Simulation summary

r2SCAN+rVV10 predicts that Ba2HfO4 (I4/mmm) (partner: Al(001), face: (0 0 1)) has a DFT (r2SCAN+rVV10) work of adhesion to the aluminum (001) surface of 0.93 J/m^2.